Calculated properties

| Formula | Case | Theory | Remark | Result |
|---|---|---|---|---|
| H-covered 2×2 InP(001) surface | neutral Ga atom on In's site, one H atom per surface dimer, 1.39 nm² supercell | r2SCAN+rVV10 | - | mean Ga–host bond length d_avg at a site in the second atomic layer 2.42 angstrom; mean length of the Ga atom's bonds to the host (in the fourth atomic layer) 2.36 Å; mean Ga-host bond distance (Ga in the 6th atomic layer) 2.39 angstrom; mean length of the Ga atom's bonds to the host (in the eighth atomic layer) 2.38 Å; mean length of the Ga atom's bonds to the host (in the tenth atomic layer) 2.39 Å |
| unpassivated clean AlN(10-10) surface | reaction Ga (adatom) + Al (top layer) → Ga (top layer) + Al (adatom) (incorporation of an adatom), surface cell area 1.23 nm² | r2SCAN+rVV10 | - | avg. Ga-substrate bond distance (adatom) 2.79 angstrom; average distance from the top-layer Ga atom to its bonded host neighbors 2.15 angstrom |
| clean InN(11-20) | reaction Ga (adatom) + In (top layer) → Ga (top layer) + In (adatom) (incorporation of an adatom), 1.40 nm² cell | r2SCAN+rVV10 | includes a rearrangement of the surface | average distance from the top-layer Ga atom to its bonded host neighbors 1.87 angstrom |